2D SnGeS2 (SnS prototype), top Ge+S, bottom Sn+S, coherent reversal path at constant lattice by HSE06 on r2SCAN+rVV10 geometries (remark: not checked against measurements; not at this method's own saddle) => polarization switching barrier 411.12 meV per 4-atom cell
2D SiTe (monolayer, SnS prototype), coherent reversal path at constant lattice by DFT (r2SCAN) (remark: not checked against measurements; the gap closes away from the polar form, so it's sensitive to the k-mesh) => polarization switching barrier 150.46 meV per 4-atom cell